At the rVV10 level, the (1 1 0) surface plane of rock-salt AlAs (slab thickness = 13.0 Å) shows a workfunction of 4.81 eV.
Experimentally, VO2 (P21/c) has a work function of 4.81 eV. According to r2SCAN meta-GGA, the (1 0 0) surface plane of VO<sub>2</sub>(R) (slab thickness = 9.1 Å) has a workfunction of 5.58 eV.